According to r2SCAN+rVV10, Im-3m Cs(110) on P63/mmc Hf(10-10) has an ideal work of separation (W_sep) of 0.821 J/m2, a minimum atom–atom distance between film and substrate of 3.88 Å and a work function of Cs minus that of Hf of -1.82 eV. According to r2SCAN+rVV10, an AlInP2(100) [zincblende (110)]/BaZnF4(010) junction has an ideal work of separation (W_sep) of 0.802 J/m2, a minimum atom–atom distance between film and substrate of 1.73 Å and an interfacial dipole shift of 1.13 eV. According to r2SCAN+rVV10, a SrAg5(0001)/CaNb2O4(010) junction (remark: this method failed a lab check: work of separation) has an ideal work of separation (W_sep) of 0.981 J/m2. At the r2SCAN+rVV10 level, a CdO(100)/InI(111) junction, coincidence cell 2 shows an ideal work of separation (W_sep) of 0.597 J/m2, a minimum atom–atom distance between film and substrate of 2.33 Å and an interfacial dipole shift of -0.686 eV.